Simulation summary

BEEF-vdW run on Cr3Sn (Pm-3n, no. 223), on the lattice of Cr3Al finished: net spin moment = 0.00 Bohr magnetons per atom
DFT-PBEsol run on α-Cr (remark: doubtful: two programs disagree under PBEsol) finished: optical extinction coefficient at a wavelength of 589 nm = 4.197, optical extinction coefficient at a wavelength of 193 nm = 1.731
DFT-PBEsol run on BeZn2Te3 (Cmc21, no. 36) finished: onset of the high-absorption region (α ≥ 10/μm) = 2.796 eV, reflectance at 589 nm = 30.33 %, n(589 nm) = 3.451, optical extinction coefficient at a wavelength of 589 nm = 0.012, n(193 nm) = 1.270, optical extinction coefficient at a wavelength of 193 nm = 2.469
DFT-PBEsol run on PtCuAl6 (P4/mmm, no. 123), at 12 GPa finished: theoretical band gap E_g = 0.00 eV
SG4 run on Sr2PtNi3 (R-3m, no. 166) finished: volume = 17.1 A^3/atom
PBEsol+DMFT run on Mn5PtNi2 (I4/mmm, no. 139) finished: long-time d-shell moment in the paramagnet (maximum over sites) = 2.603 μ_B, maximum short-time (τ = 0) d-shell moment = 3.061 μ_B
DFT-HSE06 run on In2PAs (Pm, no. 6) finished: theoretical E_g (direct) = 0.900 eV
optB88-vdW run on Co3PO7 (R3m) (remark: not the ground state; doubtful: the average over energy may be far from the value at the Fermi level itself, and can even change the other way) finished: electronic DOS in a window of about ±0.4 eV centered on the Fermi energy = 0.559 states/eV per atom